Computed values

compound  symmetry  system  functional  remark  result
β-Si3N4  P63/m  C on Si's site next to interstitial H, charge +1, C1 symmetry, local vibrational mode: the highest of 5, mainly a stretch of N-H  HSE06 at r²SCAN's lattice  -  harm. freq. 3639 1/cm
diamond cubic silicon  Fd-3m  (N_{i} + Bi_{Si}) complex, charge +2, Cs symmetry, local vibrational mode: the highest of 3  RPBE at r²SCAN's lattice  -  harmonic mode frequency ω (64-site supercell, Brillouin zone sampled at one point) 877 1/cm
bare Ru(0001)  -  band of the antisymmetric C-H stretch of CH3 bonded to three Ru (one mode per cell) at the reacting site before the step Me* + H* → CH4 (earlier: CH4 dissociates at a bond to H), 1.0 nm² cell  GGA-PBEsol  such values missed their lab check in r2SCAN+rVV10  harm. freq. 2640 1/cm
α-quartz silica  P3221  (H_{i} + V_{O}) complex, charge +1, C1 symmetry, local vibrational mode: the highest of 2 found about its light atoms, mainly a stretch of Si-H  r²SCAN  further local modes may be missing  harm. freq. 2311 1/cm; harmonic vibrational frequency of the deuterated defect (H → D) 1663 1/cm; harmonic vibrational frequency with silicon-30 substituted for silicon-28 at a site 1.47 Å from the defect's hydrogen atom 2309 1/cm
4H-silicon carbide  -  (O_{i} + O_{C}) complex, 4H polytype, charge 0, C1 but nearly Cs symmetry, local vibrational mode: the 2nd highest of 3, an asymmetric Si-O-Si stretch  HSE06 at r²SCAN's lattice  -  harm. freq. 1122 1/cm
gaseous SnBrI2  -  name: bromodiiodotin  ωB97X-D3(BJ)  -  mode 1 harmonic frequency (6 modes sorted low to high) 52 1/cm; mode 2 harmonic frequency (6 modes sorted low to high) 59 1/cm; mode 3 harmonic frequency (6 modes sorted low to high) 76 1/cm; mode 4 harmonic frequency (6 modes sorted low to high) 196 1/cm; mode 5 harmonic frequency (6 modes sorted low to high) 235 1/cm; mode 6 harmonic frequency (6 modes sorted low to high) 268 1/cm
AlN(0001) with OH and H2O coadsorbed in a 3:1 ratio and occupying all top-layer Al sites  -  band of the O-H stretch of hydrogen-bonded OH2 bonded to Al (the highest in wavenumber of 6 such; one mode per cell), 1.0 nm² cell  rev-vdW-DF2  the slab has an unscreened polarization field  harm. freq. 3139 1/cm
gaseous AlClBr2⁺  -  doublet, cation of: dibromochloroaluminium  ωB97X-D3(BJ)  -  mode 1 harmonic frequency (6 modes sorted low to high) 92 1/cm; mode 2 harmonic frequency (6 modes sorted low to high) 132 1/cm; mode 3 harmonic frequency (6 modes sorted low to high) 140 1/cm; mode 4 harmonic frequency (6 modes sorted low to high) 305 1/cm; mode 5 harmonic frequency (6 modes sorted low to high) 334 1/cm; mode 6 harmonic frequency (6 modes sorted low to high) 712 1/cm
hydroxylated (001) face of monoclinic-phase HfO2 with bridge-bonded OH at an areal density of 7.6 nm⁻²  -  band of the rock of CH3 bonded to Si (mixed with the antisymmetric Si-C stretch of CH3 bonded to Si; the 2nd highest in wavenumber of 3 such; 2 modes per cell) at the reacting site after the step O-H* + SiMe3(NMe2) → O-SiMe3* + HNMe2, 1.1 nm² cell  r²SCAN+rVV10  such values missed their lab check in r2SCAN+rVV10; the product may have lower forms  intensity-weighted average harmonic wavenumber 763 1/cm; harmonic frequency with H replaced by D 621 1/cm
surface-hydroxylated α-Al2O3(0001) with bridge-bonded OH at an areal density of 15.3 nm⁻²  -  band of the bend of OH bonded to two Al (the highest in wavenumber of 3 such; 6 modes per cell) at the reacting site before the step O-H* + HfCl4 → O-HfCl3* + HCl, 1.4 nm² cell  GGA-PBEsol  such values missed their lab check in r2SCAN+rVV10  intensity-weighted average harmonic wavenumber 900 1/cm
wurtzite GaN  P63mc  B on Ga's site next to interstitial H, charge +1, Cs symmetry, local vibrational mode: the 2nd highest of 13  RPBE at r²SCAN's lattice  -  harm. freq. 958 1/cm
gaseous AsO2Cl⁺  -  doublet, cation of: chlorodioxoarsenic  ωB97X-D3(BJ)  -  mode 1 harmonic frequency (6 modes sorted low to high) 182 1/cm; mode 2 harmonic frequency (6 modes sorted low to high) 204 1/cm; mode 3 harmonic frequency (6 modes sorted low to high) 231 1/cm; mode 4 harmonic frequency (6 modes sorted low to high) 522 1/cm; mode 5 harmonic frequency (6 modes sorted low to high) 779 1/cm; mode 6 harmonic frequency (6 modes sorted low to high) 1110 1/cm
gaseous PFCl⁻  -  singlet, anion of: chlorofluorophosphorus  ωB97X-D3(BJ)  -  mode 1 harmonic frequency (3 modes sorted low to high) 233 1/cm; mode 2 harmonic frequency (3 modes sorted low to high) 420 1/cm; mode 3 harmonic frequency (3 modes sorted low to high) 686 1/cm
beta-Ga2O3  C2/m  Be on Ga's site next to interstitial H, charge 0, at a 4-fold site of Ga, Cs symmetry, local vibrational mode: the highest of 3, mainly a stretch of O-H  HSE06 at r²SCAN's lattice  -  harm. freq. 3750 1/cm
hydroxyl-terminated bixbyite In2O3(111) with 3.4 bridging OH groups per square nanometer  -  band of the symmetric Hf-Cl stretch of Cl bonded to Hf (one mode per cell) at the reacting site after the step O-H* + HfCl4 → O-HfCl3* + HCl, 1.8 nm² cell  r²SCAN+rVV10  such values missed their lab check in r2SCAN+rVV10; the product may have lower forms; less sure, as it couples to atoms that were held  harm. freq. 332 1/cm; harmonic frequency with H replaced by D 327 1/cm
zinc-blende SiGe  F-43m  B on Ge's site next to interstitial H, an ordered alloy, charge 0, C3v symmetry, local vibrational mode: the 2nd highest of 6, 2-fold degenerate  r²SCAN  -  harm. freq. 636 1/cm; harmonic mode frequency ω (64-site supercell, Brillouin zone sampled at one point) 649 1/cm; ω_harm (defect B: ¹¹B → ¹⁰B) 661 1/cm
CuAu-I ordered In0.5Ga0.5As  -  point defect O_{As}, In and Ga in alternate (001) planes (the real alloy is mostly random), charge +1, Cs symmetry, local vibrational mode: the highest of 2, mainly a stretch of Ga-O  HSE06 at r²SCAN's lattice  -  harmonic mode frequency ω (64-site supercell, Brillouin zone sampled at one point) 454 1/cm